DFT results

wurtzite-derived Zn<sub>2</sub>SbN<sub>3</sub> was studied in TASK, where its m<sub>e</sub>* equals 0.13 m_0. tetragonal In<sub>3</sub>P<sub>2</sub>As (I-4m2, tetragonal) was studied in DFT (PBEsol) (remark: doubtful: the gap is so narrow that the bands may be inverted), where its m<sub>e</sub>* equals 0.02 m_0.